ScMnNi4 [F-43m] | DFT-PBEsol | mean density of states in a window of roughly ±0.4 eV centred on E_F 0.865 states/eV per atom | spin polarisation near the Fermi level -31.18 % | maximum site-projected spin moment 3.800 Bohr magnetons
Hf4GePN2 [P-6m2], neutral P vacancy, 32-atom cell | rMS-RPBEl | mean density of states in a window of roughly ±0.4 eV centred on E_F 0.393 states/eV per atom